First-principles data

BaSr2Y4O9 [R3]
functional: DFT-LDA
remark: doubtful: it includes the strain energy of another functional's geometry
mixing enthalpy with respect to R3 Sr3Y4O9 and R3 Ba3Y4O9: 1.873 meV per atom

Ba2SrY4O9 [R3, rhombohedral]
functional: DFT-LDA
remark: doubtful: it includes the strain energy of another functional's geometry
mixing enthalpy with respect to R3 Sr3Y4O9 and R3 Ba3Y4O9: 11.83 meV per atom